Compound	Symmetry	Case	Theory	Remark	Result	lab value
SnSi₅Ge₆	C2	ε_biax = -1% in the (010) plane	GGA-PBE	-	directionally averaged hole effective mass (harmonic mean) 0.106 mₑ; E_strained − E_unstrained 1.913 meV atom⁻¹; ⟨σ∥⟩ (tension positive) -1.333 GPa	-
Pb2SbBr	P3m1	-	r²SCAN	-	directionally averaged hole effective mass (harmonic mean) 0.808 mₑ	-
Hf2ZrSiO8	Amm2	-	GGA-PBE	doubtful	directionally averaged hole effective mass (harmonic mean) 4.669 mₑ	-
InGaAlSb₃	Cm	-	r²SCAN	-	directionally averaged hole effective mass (harmonic mean) 0.101 mₑ; polycrystalline shear modulus in the Voigt-Reuss-Hill approximation 29.33 GPa; polycrystalline Young's modulus (Hill) 73.74 GPa; Poisson's ratio (Hill) 0.257; empirically estimated Vickers hardness 4.429 GPa	-
LuTaO4	P21	-	GGA-PBE	doubtful	directionally averaged hole effective mass (harmonic mean) 2.102 mₑ	-
HgZn5Te6	Pm	-	GGA-PBEsol	-	directionally averaged hole effective mass (harmonic mean) 0.150 mₑ	-
MgGeV2O8	Amm2	-	GGA-PBE	-	directionally averaged hole effective mass (harmonic mean) 1.675 mₑ	-
M'-type YTaO₄	-	ε_biax = +2% in the (010) plane	GGA-PBEsol	-	directionally averaged hole effective mass (harmonic mean) 1.855 mₑ	-
hexagonal BN	-	under biaxial strain of -4.5% in the (0001) plane, other dimensions fixed	GFN1-xTB (tight binding)	doubtful	directionally averaged hole effective mass (harmonic mean) 1.141 mₑ	-
Zn₂Ge₂AsP₃	C2	pressurized to 1.5 GPa	GGA-PBEsol	-	directionally averaged hole effective mass (harmonic mean) 0.179 mₑ	-
MgGeZnO₃	P3m1	-	GGA-PBE	-	directionally averaged hole effective mass (harmonic mean) 2.026 mₑ	-
Pb₂TiSnO₆	I4mm	ε_biax = +1.5% in the (001) plane	r²SCAN	-	directionally averaged hole effective mass (harmonic mean) 0.750 mₑ	-
α-Al₂O₃	-	under biaxial strain of -3.6% in the (0001) plane, other dimensions fixed	GGA-PBEsol	-	directionally averaged hole effective mass (harmonic mean) 1.177 mₑ	-
HfGeSi2O8	Pm	-	GGA-PBEsol	-	directionally averaged hole effective mass (harmonic mean) 1.610 mₑ	-
Sn₂OH₂	C2/m	ε_biax = +1.5% in the (010) plane	rev-vdW-DF2	-	directionally averaged hole effective mass (harmonic mean) 0.310 mₑ; E_strained − E_unstrained 0.782 meV atom⁻¹; ⟨σ∥⟩ (tension positive) 0.747 GPa	-
SnMgO₂	P2₁/m	under biaxial strain of -1.5% in the (001) plane, other dimensions fixed	GGA-PBEsol	-	directionally averaged hole effective mass (harmonic mean) 1.171 mₑ; E_strained − E_unstrained 2.349 meV atom⁻¹; ⟨σ∥⟩ (tension positive) -1.349 GPa	-
GaAl2B3N6	P3m1	-	AM05	-	directionally averaged hole effective mass (harmonic mean) 0.714 mₑ	-
chalcopyrite MgSiN₂	-	+1% axial strain along [001] at fixed cross-section	revPBE	doubtful: the differences between the cells may be largely numerical noise or rounding	directionally averaged hole effective mass (harmonic mean) 1.484 mₑ	-
W₂Mo₂S₇Se	Pm	-1% strain applied along the [010] axis	GFN1-xTB (tight binding)	-	directionally averaged hole effective mass (harmonic mean) 0.928 mₑ; E_strained − E_unstrained 0.961 meV atom⁻¹; stress along the uniaxial loading direction (positive for tension) -1.753 GPa	-
8H-SiC	P6₃mc	-	GFN1-xTB (tight binding)	-	directionally averaged hole effective mass (harmonic mean) 0.891 mₑ	SiC (α, P63mc): hole mass 1 m_e (weighted average)
GaAlBN₃	P3m1	-	GGA-PBE	-	directionally averaged hole effective mass (harmonic mean) 0.675 mₑ	-
Pb₃MgSnS₅	I4mm	ε_biax = +2% in the (100) plane	GGA-PBEsol	doubtful: the gap is so narrow that the bands may be inverted	directionally averaged hole effective mass (harmonic mean) 0.249 mₑ	-
BaCaHf₂O₆	P4/mmm	-	SCAN	doubtful	directionally averaged hole effective mass (harmonic mean) 1.317 mₑ	-
SnGeSi₄N₈	Pm	-	GGA-PBE	-	directionally averaged hole effective mass (harmonic mean) 1.234 mₑ	-
BaSnS₂	R-3m	-	LDA	doubtful	directionally averaged hole effective mass (harmonic mean) 0.518 mₑ	-
YAlN2	P3m1	-	PBE+D2	-	directionally averaged hole effective mass (harmonic mean) 1.889 mₑ	-
Ba2ZrTiO6	Fm-3m	-1.5% uniaxial strain along [111], other dimensions held	r²SCAN	doubtful	directionally averaged hole effective mass (harmonic mean) 1.243 mₑ	-
tetragonal Cu₂S	-	-0.5% strain applied along the [110] axis	r2SCAN+D3(BJ)-ATM	doubtful	directionally averaged hole effective mass (harmonic mean) 0.995 mₑ	Cu2S (P21/c): hole mass 1.7 m_e (approximate, p-type bulk)
brookite TiO₂	Pbca	ε_biax = +1% in the (001) plane	GGA-PBEsol	-	directionally averaged hole effective mass (harmonic mean) 1.495 mₑ	unstrained TiO2 (anatase, I41/amd): hole mass 0.8 m_e (298 K)
Mg₅Zn₂O₇	C2/m	+4.5% axial strain along [010] at fixed cross-section	r2SCAN+D4	-	directionally averaged hole effective mass (harmonic mean) 2.157 mₑ	-
PbZn₄S₅	I-4m2	using the CdZn₄S₅ cell parameters	GGA-PBE	-	directionally averaged hole effective mass (harmonic mean) 0.420 mₑ	-
PbAs₂S₂Te₂	R-3m	-	LDA	doubtful: the gap is so narrow that the bands may be inverted	directionally averaged hole effective mass (harmonic mean) 0.117 mₑ	-